| Crystal | Symmetry | System | Functional | Remark | Result |
|---|---|---|---|---|---|
| Ta2NbMoS8 | Pmm2 | neutral S vacancy (next to 1 Nb and 2 Ta), 24-atom cell, from the pure elements | HSE06+D3(BJ) | doubtful: it includes the strain energy of another functional's geometry | ΔEf 3.0 eV |
| Ti3Pt | Pm-3n | tantalum substitutional on titanium, 1 of 24 replaced | optB88-vdW | - | DOS within ~0.4 eV of EF 1.191 states/eV per atom |
| BaH4O2Br2 | C2/c | - | DSH | - | theoretical width of the largest electronic gap close to EF 7.331 eV; theoretical electronic gap between occupied and empty levels 7.331 eV |
| Ni6GaAl5 (010) surface | Cmmm | 6.1 Å slab | GGA-PBEsol | doubtful | DOS within ~0.2 eV of EF 0.483 states/eV per atom |